Calculated properties

[DFT-HSE06] ferroelectric orthorhombic HfO2, Zr(Hf)–Sr(Hf) complex (remark: the host may rearrange around Sr_Hf–Zr_Hf(+2); the host may rearrange around Sr_Hf(+2)): binding energy of the complex (> 0 is attractive) for Fermi level at the host's own trapped hole's level = 0.02 eV
[DFT-HSE06] c-Si, Pt(Si)–Al(Si) complex: binding energy of the complex (> 0 is attractive) for E_F at the VBM = 1.23 eV, binding energy of the complex (> 0 is attractive) for E_F at midgap = 0.75 eV, binding energy of the complex (> 0 is attractive) for E_F at the CBM = 0.37 eV, binding energy of the complex (> 0 is attractive) for neutral pair from neutral constituents = 1.32 eV
[r2SCAN+rVV10 with HSE06 band edges] stannite-type Cu2CdSnTe4, Cu(Cd): (0/1−) defect level above the top of the valence band = 0.04 eV, (0/1−) defect level below the bottom of the conduction band = 0.67 eV
[DFT-r2SCAN] BaSn2O3(0 1 0) surface [C2/c, no. 15], 2 Sn termination above 2 O, from the bulk band edges: E_vac − E_CBM = 2.44 eV
[r2SCAN+rVV10 with HSE06 band edges] CaAgBi [P63mc], Pm on Ca's site, in the growth that favours it most: formation energy (E_F = E_g/2) = 0.84 eV
[DFT-r2SCAN] HfRh4Zn3(1 0 0) surface [P4/mmm, no. 123], HfRh2Zn termination above Rh2Zn2 and, on the other side, Rh2Zn2 termination above HfRh2Zn: mean specific surface energy = 2.00 J/m², mean tensile surface stress averaged over in-plane directions = 2.4 N/m
[DFT-HSE06] WTe0.515S1.485 [R3m, no. 160], random mixed crystal: computed VBM–CBM gap = 1.60 eV
[DFT-r2SCAN] CuAu-I ordered InGaAs2, V(In)–V(As) complex, compositionally ordered alloy (remark: v_In can rearrange into a lower defect): binding energy of the complex (> 0 is attractive) for V(As)^{•} + V(In)′ → (V(As)-V(In))^{×} = 1.33 eV